Simulation summary

crystal	symmetry	method	theoretical density [g/cm³]	avg. NN distance r_NN [Å]	a [Å]	⟨d_NN⟩ (Rh site, 8-fold coordination) [Å]
cubic CuRuRhNi	F-43m	PBEsol	10.88	2.529	5.840	2.529